When SiF4 adsorbed on the clean anatase TiO2(101) surface (coverage 0.86 per nm², reacted: split into SiF3 (on O and Ti) and F (on Ti), 1 Si-F bond opened) is calculated with HSE06-D3//r²SCAN+rVV10 (remark: not checked against measurements; other products may be lower), the E_ads for reactive adsorption from the gas phase (negative if exothermic) is -1.25 eV.

We ran HSE06-D3//r²SCAN+rVV10 on the oxygen adatom on GaN(10-10) functionalized with one NH2 group at each top-layer gallium and one hydrogen atom at each top-layer nitrogen (coverage 1.01 per nm², reacted: NOH2 (with NH2 from the surface, on Ga)) (remark: not checked against measurements; other products may be lower) and found that its E_ads for reactive adsorption from the gas phase (negative if exothermic) is -3.18 eV.

We ran r²SCAN+rVV10 on SiH2Cl2 adsorbed on bare Al(111) (coverage 0.91 per nm², reacted: split into SiH2Cl (on Al) and Cl (on Al), 1 Si-Cl bond opened) (remark: this method missed its lab check; other products may be lower) and found that its E_ads for reactive adsorption from the gas phase (negative if exothermic) is -0.82 eV.

When SiH3(NMe2) adsorbed on fluorinated monoclinic HfO2(001), with 7.6 bridging F per nm² (coverage 0.95 per nm², reacted: split into SiC2H8N (on Hf and O) and H (on Hf), 1 Si-H bond opened) is calculated with r²SCAN+rVV10 (remark: not checked against measurements; one of several forms of this termination; the surface is metastable, as it has a lower form; other products may be lower), the E_ads for reactive adsorption from the gas phase (negative if exothermic) is -1.36 eV.

When hexafluoroacetylacetone (enol) adsorbed on bare TiN(100) (coverage 0.86 per nm², reacted: split into C5H2O2F5 (on Ti) and F (on Ti), 1 C-F bond opened) is calculated with vdW-DF2 (remark: the same calculation in r2SCAN+rVV10 missed its lab check; other products may be lower), the E_ads for reactive adsorption from the gas phase (negative if exothermic) is -4.11 eV.

When the MoO2Cl2/β-Ga2O3(010) adsorption system, bare surface (coverage 0.73 per nm², reacted: split into MoO2Cl (on Ga and O) and Cl (on Ga), 1 Mo-Cl bond opened) is calculated with rev-vdW-DF2//r²SCAN+rVV10 (remark: not checked against measurements; the surface is metastable, as it has a lower form; other products may be lower), the E_ads for reactive adsorption from the gas phase (negative if exothermic) is -3.69 eV.

When acetylacetone (enol) adsorbed on bare MgO(100) (coverage 0.71 per nm², reacted: split into C5H7O2 (on Mg) and H (on O), 1 O-H bond opened) is calculated with rev-vdW-DF2//r²SCAN+rVV10 (remark: other products may be lower), the E_ads for reactive adsorption from the gas phase (negative if exothermic) is -1.14 eV.

We ran HSE06-D3//r²SCAN+rVV10 on trifluoroacetylacetone (enol) adsorbed on Si(100)-(2×1), with one H on each dimer atom (coverage 0.85 per nm², reacted: C5H6O2F3 (with H from the surface, on Si), 1 O-H bond opened and 1 O-H bond formed) (remark: not checked against measurements; other products may be lower) and found that its E_ads for reactive adsorption from the gas phase (negative if exothermic) is -1.49 eV.